r2SCAN meta-GGA gives B at a vacancy trap on the Au sublattice of AuAl2 (No. 225) (B in 8-fold Al coordination) a shortest B-Al distance of 2.46 Å and a distance of B from the nearest ideal Au site (a vacated one) of 0.00 Å. r2SCAN meta-GGA predicts that B at a vacancy trap on the Pt sublattice of PtAl2 (No. 225) (B in 8-fold Al coordination) has a shortest B-Al distance of 2.42 Å and a distance of B from the nearest ideal Pt site (a vacated one) of 0.00 Å.